First-principles data

calcium lead tin oxide CaPbSn2O6 in Pmm2 by PBEsol => energy of formation -1.83 eV per atom
AuPd2NiSn2 intermetallic in P3m1 by rMS-RPBEl => energy of formation -0.34 eV per atom
La2C2As4ClF in Pm by r2SCAN => energy of formation -0.80 eV per atom
Ge2HfSe2Te2 in C2/m by rev-vdW-DF2 => energy of formation -0.38 eV per atom
barium silver aluminum selenide BaAg2AlSe4 in I-42m by r2SCAN+SOC (remark: doubtful: it includes the strain energy of another functional's geometry) => energy of formation -1.01 eV per atom
strontium arsenide in R-3c by r2SCAN => energy of formation -1.31 eV per atom [experiment: Sr3As2 (phase not stated): formation enthalpy = -147.3 kcal/mol, or -1.278 eV/atom (298 K)]
MgHfPd2 intermetallic in Fm-3m by RPA@r2SCAN => energy of formation -0.70 eV per atom
KTlCdSiS4 in I222 by SCAN (remark: doubtful: it includes the strain energy of another functional's geometry) => energy of formation -0.92 eV per atom
zirconium vanadium selenide Zr3VSe8 in R-3m by PET-OMat-S (machine-learned potential) (remark: doubtful: it includes the strain energy of another functional's geometry) => energy of formation -1.13 eV per atom
TiPt intermetallic in R-3m by PBEsol => energy of formation -0.58 eV per atom
Ir3CuAl4 intermetallic in I4/mmm, ordered, space group I4/mmm, 50% unlike pairs by OFR2 (remark: doubtful: it includes the strain energy of another functional's geometry) => energy of formation -0.78 eV per atom
Pd8CuAgIn6 intermetallic in I4/mmm by LDA (remark: doubtful: it includes the strain energy of another functional's geometry) => energy of formation -0.39 eV per atom